DFT results

We ran r²SCAN-D4/SMD//B3LYP-D4 with no outer waters on the aqueous conversion of [Hf(NH3)(OH)2(H2O)5]²⁺ (dodecahedral, singlet) to [Hf(NH3)(OH)2(H2O)3]²⁺ (octahedral, singlet) (mass-balanced with liquid-phase water) (remark: not checked against measurements) and found that its standard Gibbs free energy change at 25 °C is -4.8 kJ/mol.
When Si–O bond cleavage in the silicon oxynitride cluster model Si(NH₂)(OH)₂-OSiH₃ by H₃PO₄ in aqueous solution (1 M etchant, 3 more waters treated explicitly, associative channel) is calculated with r²SCAN-D4/SMD//B3LYP-D4 (remark: this method missed its lab check; the change with temperature is unreliable; probably overstates the barrier, as another protonated group would leave first), the common logarithm of the transition-state theory (TST) rate per bond per second in 1 molar etchant at 80 °C is 3.2 and the common logarithm of the transition-state theory (TST) rate per bond per second in 1 molar etchant at 160 °C is 5.0.
We ran ωB97M-V//ωB97X-D3(BJ) on F⁺ elimination from SiH₂FCl⁺ in vacuum to yield SiH₂Cl (remark: not checked against measurements) and found that its energy of dissociation at 0 K is 12.49 eV.
We ran optB88-vdW//rev-vdW-DF2 on the TiF₄ + AlCl₂ → AlCl₂F + TiF₃ reaction with all species adsorbed on Al-terminated Al₃Ti(110) (remark: this method puts whole depositions too far uphill) and found that its reaction energy for separately adsorbed reactants and products is 0.39 eV.
We ran optB88-vdW//r²SCAN+rVV10 on the reaction [C2H3O2]* + WF6 → F* + [C2H3O2]WF5 at a full inhibitor layer of acetic acid (bound by AcOH + NH2* → C2H3O2* + NH3; 4.3 per nm²), less one molecule per cell, on a-Si₃N₄ with 4.3 NH₂/nm² and 4.3 NH/nm² (1.16 nm² supercell) (remark: not checked against measurements; its edge-sharing tetrahedra may be unusually reactive; one patch of a glass that a learned potential made; the slab has a lower form) and found that its overall reaction energy, separated reactants to separated products is 0.02 eV.
We ran r²SCAN-D4//ωB97X-D3(BJ) on the gas-phase dissociative electron attachment e⁻ + SnCl3(SMe) → SnCl2(SMe)⁻ + Cl (remark: not checked against measurements) and found that its thermochemical threshold E_th(0 K) is 0.00 eV.
When methoxo(methyl)bis(methylcyclopentadienyl)hafnium adsorbed on a full inhibitor layer of trimethoxy(propyl)silane (bound by Si(nPr)(OMe)3 + H* → SiC5H13O2* + CH4O; 2.5 per nm²) on OH-terminated amorphous HfO₂ (6.7 OH nm⁻²) (1.19 nm² supercell, gas pressure 10 Pa) is calculated with transition-state theory on optB88-vdW//r²SCAN+rVV10 (remark: not checked against measurements; one patch of a glass that a learned potential made; with estimated vibrations), the log₁₀ of the equilibrium fractional surface coverage of the undissociated molecule at 250 °C, reactions excluded is -5.2.
When Sb on a lattice site (Sb_W) in bcc W is calculated with DFT (r2SCAN) (remark: the same calculation in PBEsol missed its lab check), the V_rel is 3.5 Å3, the dE_f/dε for biaxial strain in the (110) plane, tension positive is -83 meV/% and the ∂E_form/∂ε for [100] uniaxial loading with free lateral relaxation, tensile strain positive is -32 meV/%.
When the P-4m2 phase of Si₃Ge with indium substituted for 2.08% of its silicon atoms (7.5×10²⁰ dopants per cm³) (ordered alloy, periodic array of neutral dopants, site beside 2 Si and 2 Ge, at the undoped r2SCAN lattice, site symmetry mm2, no spin-orbit coupling) is calculated with DFT (r2SCAN) (remark: not checked against measurements; another form is close in energy, and other methods may prefer it), the Fermi level depth below the valence band maximum (undoped host, rigid-band approximation, same hole concentration) is 0.285 eV and the rigid-band density of states at the Fermi level of the undoped host at the same hole concentration is 4.4e+21 per eV per cm³.
We ran harmonic transition-state theory on rev-vdW-DF2 on CH₃CHC(C)O(ads) → CH₂CHC(C)O(ads) + H(ads) on the Ru(10-15) surface (remark: this method missed its lab check on barriers) and found that its base-10 logarithm of the forward reaction rate constant in s⁻¹ at 200 °C is 9.3, its base-10 logarithm of the forward reaction rate constant in s⁻¹ at 300 °C is 9.9, its base-10 logarithm of the forward reaction rate constant in s⁻¹ at 400 °C is 10.3 and its common logarithm of the rate constant of the back reaction in s⁻¹ per site, at 300 °C and unit coverages is 6.8.
We ran transition-state theory on rev-vdW-DF2//r²SCAN+rVV10 on the reaction Mo(CO)6 → Mo(CO)5* + CO on Si(100) (2×1) reconstructed surface with every dimer atom capped by one Cl (1.18 nm² supercell, gas pressure 10 Pa) (remark: this method missed its lab check on sticking probabilities) and found that its k_B T² d ln k/dT for the reaction from the adsorbed state at 250 °C is 1.54 eV, its base-10 logarithm of the unimolecular rate constant from the adsorbed state in s⁻¹ at 250 °C is -1.3, its log10 of the reverse rate constant in s⁻¹ at 250 °C is 7.7 and its base-10 logarithm of the reactive sticking coefficient, 250 °C is -16.1.
When a C–Cl defect pair (C_O–Cl_O) in monoclinic Ga₂O₃ (+1 charge state, on the oxygen site with 3 gallium neighbors between 1.84 and 1.94 Å) is calculated with DFT (r2SCAN), the Bader atomic charge at a single Ga site (distance to defect centre: 1.4 Å) is 1.75 e, the Bader atomic charge at a single O site (distance to defect centre: 2.3 Å) is -1.30 e, the Bader atomic charge at a single Ga site (distance to defect centre: 2.3 Å) is 1.72 e, the Bader atomic charge at a single Ga site (distance to defect centre: 2.6 Å) is 1.96 e, the Bader atomic charge at a single O site (distance to defect centre: 2.8 Å) is -1.28 e and the Bader atomic charge at a single O site (distance to defect centre: 2.9 Å) is -1.30 e.
We ran r²SCAN + SOC + Boltzmann transport with a constant relaxation time on Ir₅La (space group P6/mmm) (r2SCAN-relaxed structure) (remark: the same calculation in r2SCAN missed its lab check on Hall coefficients for a constant mean free path) and found that its low-field ordinary Hall constant at 295 K for a field applied along the a direction (positive if hole-like) is 3.74 ×10⁻¹⁰ m³/C, its ordinary part of the weak-field Hall coefficient at 295 K for H//c (R_H < 0 if electron-like) is 7.23 ×10⁻¹⁰ m³/C and its orientation-averaged normal Hall coefficient at 295 K (low field, negative for n-type conduction) is 4.91 ×10⁻¹⁰ m³/C.
When the reaction Si-O + H2 → Si-H + H-O of one molecule with one Si-O bond in CH₂-bridged OSG (SiCOH) with CH₂ at 25% of the bridging sites (modeled as Si₃₂C₁₆O₄₈H₃₂) (one bond selected for low E_product, r = 1.62 Å, θ(Si–O–Si) = 162°, nearest neighbors of attacked Si: 4 O, of leaving O: 2 Si) is calculated with r²SCAN+rVV10 (remark: not checked against measurements; the glass is a bond-switching model), the energy of the unreacted molecule adjacent to the bond vs. the isolated molecule and guest-free glass is -0.08 eV.
We ran RPBE ΔSCF on r²SCAN+rVV10 geometries on an N atom (bonded to 2 C and Sn; one of 2 alike) of intact adsorbed Sn(NMe2)4 on O(2×1)/Mo(110) with threefold-hollow adsorption at θ_O = 0.5 (adsorption density 0.89 nm⁻²) (remark: not checked against measurements; the hole is probably overscreened in this small cell) and found that its ΔBE(N 1s) relative to N bound to 2 C and Sn in TDMASn vapor after adding the pre-adsorption work function φ is -0.51 eV.
When the aqueous cleavage of the Si-Si bond of Si(OH)3-SiH3 (a cluster model of silicon) by HF (3 further explicit waters, etchant at 1 mol/L, associative path) is calculated with PBE0-D3(BJ)/SMD//B3LYP-D4 (remark: this method missed its lab check; the change with temperature is unreliable), the common logarithm of the transition-state theory (TST) rate per bond per second in 1 molar etchant at 80 °C is 0.6.
When gaseous GeCl4(C2H4) is calculated with PBE0-D3(BJ), the total dipole moment is 0.29 D, the E(HOMO) is -7.93 eV, the theoretical ε_LUMO − ε_HOMO is 5.46 eV, the zero-point vibrational energy is 151.5 kJ/mol, the standard molar entropy at 298 K is 467 J/(mol K) and the harmonic vibrational frequency of the most intense IR band is 454 cm-1.
When a free-standing (11-20) film of 10 cation layers cut from wurtzite (P63mc) GaN (with 1 H2O taken up on each face per 29 Å² cell) is calculated with LDA on r²SCAN+rVV10 geometries (remark: not checked against measurements), the E − E(bulk P63mc wurtzite + free H₂O) at 0 K is 129.1 meV per cation.
When Pca2₁ Hf₀.₅Zr₀.₅O₂ with 6.25% Y on cation sites, compensated by vacancies on 1.56% of O sites (uniform cation-plane-crossing switching path through Pbcm (oxygen crosses), (001) film, ε_biax = +1%, one quasirandom Hf₁₅Zr₁₅Y₂O₆₃ cell) is calculated with r²SCAN+rVV10, the V‡ per cation site is 33.43 Å3 and the theoretical bandgap (at the transition state) is 3.8 eV.
When polar orthorhombic ZrO₂ (space group 29) with a cation-site Sn fraction of 18.8% (cell and ions relaxed to zero stress, single Zr₂₆Sn₆O₆₄ SQS cell, single-domain state, 1 along the long axis, 3 along P measured from the fluorite phase) is calculated with hybrid DFT (HSE06) (remark: not checked against measurements), the elastic modulus C11 is 138 GPa, the elastic modulus C22 is 358 GPa, the elastic modulus C33 is 341 GPa, the elastic modulus C23 is 109 GPa, the elastic modulus C13 is 4 GPa and the elastic modulus C12 is 58 GPa.
We ran ωB97X-D3(BJ) on gaseous PCl2(OiPr)⁺ (doublet, cation of: dichloro(isopropoxy)phosphine) and found that its maximum Hirshfeld spin population on a single Cl atom is 0.15 and its Hirshfeld ρ_spin(OiPr) is 0.16.
When the gas-phase ion-pair formation e⁻ + SiH2(NMe2) → SiH2⁻ + NMe2⁺ + e⁻ is calculated with CCSD(T)//ωB97X-D3(BJ) (remark: not checked against measurements; a ground state's spin is unsure; the ion is taken intact, though it has a lower isomer), the thermochemical threshold E_th(0 K) is 10.85 eV.
We ran DFT (r2SCAN) on a Ga atom (with a share of the trapped electrons; neighbours O at 1.92, 1.93 and 1.96 Å; nearest metal Zn at 2.49 Å; 1.6 Å from the defect) at an O vacancy holding one H (charge -1; as H on metal; the missing O was bonded to 2 Ga and 1 Zn; nearest metals Ga at 1.6 Å, Zn at 1.6 Å, Ga at 1.9 Å, Zn at 3.6 Å and Ga at 3.8 Å) in amorphous InGaZnO₄ (a-InGaZnO₄) (remark: not checked against measurements; a learned potential made the glass; metals trap two of the electrons, and in HSE06 such forms are almost never as stable as charge +1; includes a lasting rearrangement of the glass; without the cell's charged background, about 0.2 eV higher per unit of positive charge; with the core hole its sign may differ) and found that its Ga 1s binding energy shift in the initial-state approximation, relative to the Ga mean in the pristine film is 0.01 eV and its initial-state gallium 1s core-electron binding energy minus that of the same atom without the defect is -0.10 eV.
When SnNi₂P (space group Pnma) (relaxed using the r2SCAN functional, b the shortest axis and a the longest) is calculated with LAK, the product of bulk resistivity and electron mean free path for current along a, with constant mean free path is 19.9 ×10⁻¹⁶ Ω m², the ρ₀λ product along b (constant mean free path approximation) is 9.72 ×10⁻¹⁶ Ω m², the resistivity–mean free path product for transport along c, constant-λ approximation is 25.2 ×10⁻¹⁶ Ω m² and the resistivity-mean free path product ρλ in the constant-λ approximation (from the orientationally averaged conductivity) is 15.6 ×10⁻¹⁶ Ω m².